DFT results

Crystal	Symmetry	Case	Theory	Remark	Result	measured
Ba2 O6 Sn1 Ti1	Fm-3m, no. 225	-	MACE-MPA-0 (machine-learned potential)	-	V/N 13.8 A^3/atom	-
B1 Co1	Pnma, no. 62	-	DFT-PBEsol	-	electronic DOS in a window of about ±0.4 eV centered on the Fermi energy 0.309 states/eV per atom	-
2H-GaP	-	(10-10) facet, 13.4 Å film	SCAN	doubtful: it includes the strain energy of another functional's geometry	γ_surf 0.79 J/m2	GaP (F-43m): surface energy 2 J/m² (single crystal, (111) face, indentation bend fracture)
HfZrCN	R3m	(11-20) surface, 6.5 Å film	DFT (r2SCAN)	doubtful	electronic DOS in a window of about ±0.2 eV centered on the Fermi energy 0.468 states/eV per atom	-